DFT results

r²SCAN+U predicts that Cu1 O5 Pd4 (Ama2) has a modulus of rigidity of 40 GPa and a Young's modulus of 111 GPa. r²SCAN+rVV10 predicts that Sb2 Sc3 Te1 (Immm) has a net magnetic moment μ of 0.00 μ_B/atom. DFT-r2SCAN gives the (0001) surface of Sc2B2O (R-3m) a surface energy σ of 2.22 J/m^2. r²SCAN+rVV10 predicts that the (0 2 1) face of I2 Mg1 N2 Zn3 (Pbca) (remark: may be polar) has a surface energy σ of 0.72 J/m^2. DFT-r2SCAN gives NaLiBrCl (R3m) a modulus of rigidity of 3 GPa and a Young's modulus of 9 GPa. r²SCAN+U gives O22 Ta1 Ti6 V3 (P1) an atomic volume of 10.6 Å3/atom. DFT-r2SCAN predicts that the (011̄5) face of Ca1 O4 Sc3 (R3̄m) has a surface energy σ of 0.96 J/m^2. DFT-HSE06 gives VTeOF7 (Cm) a calculated smallest direct gap of 4.69 eV and a calculated E_g^SOC of 4.47 eV.